First-principles data

| crystal | symmetry | lab value | functional | remark | result |
|---|---|---|---|---|---|
| Ca2Y2O5 | C2/m | - | DFT-r2SCAN | - | formation energy from the elements -3.4 eV/atom |
| Pd3SnO5 | P1, no. 1 | - | r2SCAN+rVV10 | - | density 6.88 g/cm³; decomposition energy (negative if stable) 300 meV per atom; atomisation energy per atom 4.21 eV/atom |
| ZnAl2Se4 (zinc aluminum selenide) | P-42c, no. 112 | ZnAl2Se4 (defect chalcopyrite, I-4): bulk modulus = 43.7 GPa (second-order Birch-Murnaghan fit, high-pressure X-ray diffraction) | DFT-r2SCAN | - | bulk modulus B 20 GPa |
| TlPr2MnTe5 | C2/m, no. 12 | - | DFT-r2SCAN | - | formation energy from the elements -1.1 eV/atom |
| HgMnTe | P4/nmm, no. 129 | - | DFT-HSE06 | - | computed electronic band gap 0.4 eV |
| Lu2NiFeO6 | P2_1/c, no. 14 | - | r2SCAN+U | - | formation energy from the elements -2.6 eV/atom |
| Ti2MoFe4Sn | P4/mmm, no. 123 | - | DFT-r2SCAN | - | shear elastic modulus 79 GPa; modulus of elasticity 197 GPa |
| Ti4MnGaAl2 | Pmmm, no. 47 | - | DFT-r2SCAN | - | formation energy from the elements -0.4 eV/atom |
| Mn3Cu2Be11 | Pm-3m, no. 221 | - | DFT-r2SCAN | - | highest magnetic moment on any atom 2.91 Bohr magnetons; spontaneous magnetization 0.69 T; magnitude of the spin polarization at the Fermi level 13 %; FM stabilisation energy against the most favourable competing order 92 meV per magnetic atom |
| Ti6Mn9BeGa2 | C2, no. 5 | - | DFT-r2SCAN | the magnetic order is undecided | highest magnetic moment on any atom 3.12 Bohr magnetons; spontaneous magnetization 0.36 T; magnitude of the spin polarization at the Fermi level 2 % |
| Ca3ScMoO6 | R-3c, no. 167 | - | DFT-r2SCAN | - | average volume per atom 13 Å^3/atom |
| TiZnSn6 | Fm-3m, no. 225 | - | DFT-r2SCAN | - | density 7.20 g/cm³; decomposition energy (negative if stable) 313 meV per atom; atomisation energy per atom 3.01 eV/atom; DOS at EF 0.48 per eV per atom |